Simulation summary

Within r2SCAN, Ca3 N1 Na1 (P63/mmc, hexagonal) is found to have a r2SCAN electron-phonon resistivity at 300 K in the lowest-resistivity direction of 6.86 μΩ-cm, a ratio of the largest to the smallest principal resistivity calculated with r2SCAN of 3.5, a ρph(77 K) from Ziman's formula with r2SCAN of 2.15 μΩ-cm, a r2SCAN phonon-limited TCR at 300 K of 0.37 % per K, a Drude relaxation time at 300 K of 32.6 fs and an unscreened plasma frequency ωp from the r²SCAN functional of 3.38 eV.
Within r2SCAN, Al1 In3 O6 (R3, rhombohedral) is found to have an average volume per atom of 11.5 Å³/atom.
In experiments on Pb1 S1 (NaCl type, Fm-3m), the electronic permittivity is 18.4 (77 K). Pb1 S1 (Cmcm, orthorhombic) was studied in PBEsol, where its ε_inf equals 15.55, its lowest zone-centre optical mode frequency equals 30 1/cm and its highest zone-centre vibrational frequency including the LO shift equals 252 1/cm.
Within r2SCAN, for the best-conducting or the mean polarisation, Cu3Se2 (P-421m) (remark: above a zero of ε1 at 0.50 eV that is too damped to count) is found to have a lowest plasmon resonance energy (max-conductivity or avg. polarization) of 17.67 eV.
Within r2SCAN, Au2 Be1 Ga1 Pb1 (P4/nmm, tetragonal) is found to have a D_calc of 11.98 g/cm3, an energy relative to competing phases of 99 meV/atom, a cohesive energy (E_coh) of 3.31 eV per atom and a D(EF) of 0.37 per eV per atom.
Within isotropic Eliashberg theory in PBEsol, Mo1 Tc1 Zn1 (I4mm, tetragonal) is found to have a Tc (isotropic Migdal–Eliashberg) of 12.1 K.
Ca1 Mo1 Pt1 (F-43m, cubic) was studied in PBE, where its magnetization M equals 0.00 Bohr magnetons per atom.
Li2CaSnS4 (I-42m) was studied in r2SCAN, where its ε_inf equals 4.82, its lowest zone-centre optical mode frequency equals 97 1/cm, its highest zone-centre vibrational frequency including the LO shift equals 453 1/cm and its average frequency of the IR-active modes equals 141 1/cm.
Within rev-vdW-DF2, LiPaN2 (R-3m) is found to have an average volume per atom of 12.1 Å³/atom.
Within r2SCAN, averaged at 300 K, Br1 In1 Mg1 S2 (R-3m, rhombohedral) is found to have a direction-averaged hole mass of 2.66 m0.
CdSnSiO5 (C2/c) was studied in a calculation of effective masses (r2SCAN on HSE06's structure, without spin-orbit coupling), where its minimum eigenvalue of the hole effective-mass tensor equals 2.92 m0, its maximum eigenvalue of the hole effective-mass tensor equals 7.20 m0, its splitting between the top two valence bands at the VBM equals 0.25 eV, its closest approach in energy of the next band to the lowest conduction band in the vicinity of the CBM equals 3.13 eV and its smallest energy separation to the next band among states near the valence band maximum equals 0.01 eV.
Measurements on Ga2O3 (C2/m) find a density of 5.96 g/cm³ (β) and a cohesive energy of 4.94 eV per atom (heats of formation). beta-Ga2O3 was studied in r2SCAN+rVV10, where its D_calc equals 5.98 g/cm3, its energy relative to competing phases equals -367 meV/atom and its cohesive energy (E_coh) equals 5.07 eV per atom.